DFT results

HISS run on amorphous InGaZnO4 (quenching rate = 270 K/ps) with one O atom replaced by N, on a fourfold-coordinated O site with Ga (1.83, 1.99 Å) and In (2.21, 2.45 Å) neighbors in the defect-free host (remark: a learned potential made the glass; not checked against measurements, and a related check on crystals missed; a single hole may be bound too weakly; one site in one model; may include the glass's own relaxation) finished: transition level below conduction band (+1/0) = 1.62 eV, transition level below conduction band (0/-1) = 1.34 eV, transition level above valence band (+1/0) = 1.56 eV, transition level above valence band (0/-1) = 1.84 eV